Computed values

Q: What does HSE06 give for Hg on the In site (Hg_In) (16-fold site) in Al7In6 [R-3m] (1 out of 24) (remark: doubtful)?
A: The density of electronic states g(E) within roughly 0.4 eV on either side of the Fermi level is 0.361 states/eV per atom.

Q: What does PBEsol give for SnZnTaMg [P-1]?
A: The density of electronic states g(E) within roughly 0.4 eV on either side of the Fermi level is 0.603 states/eV per atom, the G_VRH is 48.81 GPa, the modulus of elasticity (Hill average) is 126.8 GPa, the Poisson's ratio (Hill) is 0.299, the aggregate compressional wave velocity VP is 4.326 km/s and the transverse elastic wave velocity in the polycrystal is 2.317 km/s.

Q: What does r2SCAN+SOC give for a neutral Ru-on-W antisite in W2Ru5Ir [I4/mmm] (32-atom cell)?
A: The density of electronic states g(E) within roughly 0.4 eV on either side of the Fermi level is 0.812 states/eV per atom.

Q: What does PBEsol give for Sc9SbGe6 [P-31m] (distant pair)?
A: The density of electronic states g(E) within roughly 0.4 eV on either side of the Fermi level is 0.687 states/eV per atom and the pair association energy (negative favors association) is 0.428 eV.

Q: What does r2SCAN+D3(BJ) give for Sr2Cu7AgAs4 [C2/m] (close pair)?
A: The density of electronic states g(E) within roughly 0.4 eV on either side of the Fermi level is 0.218 states/eV per atom and the pair association energy (negative favors association) is 0.017 eV.

Task: estimate the HSE06 result for a neutral Ca vacancy (next to 11 Au and 5 Sn) in Ca3Au8Sn3 [P-1] (28-atom cell).
Answer: density of electronic states g(E) within roughly 0.4 eV on either side of the Fermi level 0.333 states/eV per atom

Q: What does r2SCAN give for PdPt2Fe8Mn [Pm] (remark: not the ground state)?
A: The density of electronic states g(E) within roughly 0.4 eV on either side of the Fermi level is 0.757 states/eV per atom, the electron spin polarization in an energy window around EF is -60.50 % and the maximum local spin moment is 3.570 μ_B.

Q: What does HSE06 give for a neutral Ni vacancy defect (Vac_Ni) (next to 6 Al and 4 Ni) in Al7Ni5Ca [Imm2] (supercell of 26 atoms)?
A: The density of electronic states g(E) within roughly 0.4 eV on either side of the Fermi level is 0.346 states/eV per atom.

Q: What does r2SCAN give for S on the O site (S_O) in tetragonal spinel Rh2CuO4 (1 out of 16)?
A: The density of electronic states g(E) within roughly 0.4 eV on either side of the Fermi level is 0.643 states/eV per atom, the electron spin polarization in an energy window around EF is -37.65 %, the total spin magnetic moment of the cell is 3.938 μ_B and the maximum local spin moment is 0.419 μ_B.

Q: What does r2SCAN give for Hf on the Ca site (Hf_Ca) in InPdPtCa [F-43m] (1 out of 8)?
A: The density of electronic states g(E) within roughly 0.4 eV on either side of the Fermi level is 0.439 states/eV per atom.

Task: estimate the HSEsol result for RuCaSrBaO6 [F-43m] (remark: not the ground state).
Answer: density of electronic states g(E) within roughly 0.4 eV on either side of the Fermi level 0.282 states/eV per atom, electron spin polarization in an energy window around EF 99.85 % and maximum local spin moment 1.247 μ_B

Q: What does MGGAC give for Y on the Ca site (Y_Ca) in Al4InPt3Ca2 [P-4m2] (x_Y = 25%)?
A: The density of electronic states g(E) within roughly 0.4 eV on either side of the Fermi level is 0.465 states/eV per atom.

Task: estimate the r2SCAN+SOC result for Hg on the Ga site (Hg_Ga) (3-fold site) in AlGa2N2P [P63mc] (x_Hg = 25%).
Answer: density of electronic states g(E) within roughly 0.4 eV on either side of the Fermi level 0.167 states/eV per atom

Q: What does optB88-vdW give for cubic dititanium carbide?
A: The density of electronic states g(E) within roughly 0.4 eV on either side of the Fermi level is 0.564 states/eV per atom.

Q: What does PBEsol give for Ga6CuPd5 [C2/m]?
A: The density of electronic states g(E) within roughly 0.4 eV on either side of the Fermi level is 0.301 states/eV per atom.

Task: estimate the PBEsol result for Ag2Pt7 [P-31m].
Answer: density of electronic states g(E) within roughly 0.4 eV on either side of the Fermi level 1.112 states/eV per atom

Task: estimate the r2SCAN+D3(BJ)-ATM result for a neutral As interstitial (As_i) in PdRuAs [F-43m] (supercell of 48 atoms).
Answer: density of electronic states g(E) within roughly 0.4 eV on either side of the Fermi level 0.377 states/eV per atom

Q: What does r2SCAN give for a neutral interstitial H atom (H_i) in AuNiTe4 [P2/m] (supercell of 24 atoms)?
A: The density of electronic states g(E) within roughly 0.4 eV on either side of the Fermi level is 0.462 states/eV per atom.

Q: What does PBEsol give for a neutral Y vacancy (next to 3 S and 3 Se) in Y8CSe3S4 [R-3m] (32-atom cell)?
A: The density of electronic states g(E) within roughly 0.4 eV on either side of the Fermi level is 0.333 states/eV per atom.

Q: What does PBEsol give for Zr on the Sr site (Zr_Sr) in Ca3SrBa4 [P4/mmm] (1 out of 4)?
A: The density of electronic states g(E) within roughly 0.4 eV on either side of the Fermi level is 1.561 states/eV per atom.

Task: estimate the LDA result for Al7Ga6Sr2Si [P1] (distant pair).
Answer: density of electronic states g(E) within roughly 0.4 eV on either side of the Fermi level 0.302 states/eV per atom

Q: What does HSE12s give for a neutral P vacancy defect (Vac_P) (site 1 of 3) in Nb8As3P5 [Cmm2] (supercell of 32 atoms)?
A: The density of electronic states g(E) within roughly 0.4 eV on either side of the Fermi level is 0.264 states/eV per atom.

Task: estimate the PBEsol result for Cr on the Nb site (Cr_Nb) in WC-type niobium nitride (1 out of 18).
Answer: density of electronic states g(E) within roughly 0.4 eV on either side of the Fermi level 0.154 states/eV per atom

Q: What does MS-PBEl give for Ni on the Mo site (Ni_Mo) in MoTaN [P4/nmm] (1 out of 8)?
A: The density of electronic states g(E) within roughly 0.4 eV on either side of the Fermi level is 0.408 states/eV per atom.